Within HSE06, the Si_Hf defect in a Mo(110)/monoclinic HfO₂(010)/Mo(110) capacitor (O excess of 5.6 nm⁻²) (10.6 Å from the electrode's outer plane at interface 2, in the monoclinic HfO2, at a site bonded to 7 O, 9.4×10¹³ per cm²) (remark: one site in one model; a hybrid's energy for a metal is a doubtful reference; not checked against measurements) is found to have a formation energy at the electrode's Fermi level (against Si and hcp Hf) of 4.61 eV.
Within r2SCAN, C interstitial in an Ru(0001)/amorphous Al₂O₃/Ru(0001) stack (1.1 Å from the electrode's outer plane at interface 1, 10.5×10¹³ per cm²) (remark: one site in one model; not checked against measurements) is found to have a formation energy at the electrode's Fermi level (against graphite) of 0.31 eV.
O_i in a TiN(001)/a-Al₂O₃/TiN(001) stack with 5.2 extra O atoms/nm² (3.6 Å from the electrode's outer plane at interface 1, in the amorphous Al2O3, 8.6×10¹³ per cm²) was studied in r2SCAN (remark: one site in one model; includes another atom's leaving its site; includes a wider rearrangement of the stack; only one void was searched; not checked against measurements), where its formation energy at the electrode's Fermi level (against O2 molecules) equals -2.03 eV.
interstitial O in a stack of monoclinic HfO2(010) between TiN(001) electrodes with 7.5 more O per nm² (5.5 Å from the electrode's outer plane at interface 1, in the monoclinic HfO2, 9.4×10¹³ per cm²) was studied in r2SCAN (remark: one site in one model; includes a wider rearrangement of the stack; a lone defect's would differ; only one void was searched; not checked against measurements), where its formation energy at the electrode's Fermi level (against O2 molecules) equals -0.58 eV.
Within PBEsol, C on N's site in a stack of amorphous HfO2 and amorphous SiO2 between TiN(001) electrodes with 1.7 more O per nm² (in the electrode's outer plane at interface 1 (with the amorphous HfO2), at a site bonded to 5 Ti, 8.6×10¹³ per cm²) (remark: one site in one model; not checked against measurements) is found to have a formation energy at the electrode's Fermi level (against graphite and N2 molecules) of 2.35 eV.
Within LAK, F on O's site in a stack of monoclinic HfO2(001) between Ti3AlC(001) electrodes (5.4 Å from the electrode's outer plane at interface 1, in the monoclinic HfO2, at a site bonded to 3 Hf, 7.5×10¹³ per cm²) (remark: one site in one model; far spins add noise; not checked against measurements) is found to have a formation energy at the electrode's Fermi level (against F2 molecules and O2 molecules) of 0.88 eV.